HfWSi (Pnma) by the bands' velocities (r2SCAN, with PBEsol's spin-orbit correction) → unscreened plasma frequency (r2SCAN, spin-orbit corrected where applicable) 2.74 eV
thallic arsenate (TlAsO<sub>4</sub>) (I4<sub>1</sub>/a, #88) by r2SCAN+rVV10 → rigidity modulus 43 GPa, elastic modulus (E) 116 GPa
B3 Mn5 (I4/mcm, #140) by r2SCAN meta-GGA → enthalpy of formation -0.31 eV atom⁻¹
Ca5Al6O14 (Cmc21) by r2SCAN0 → net magnetization 0.00 Bohr magnetons per atom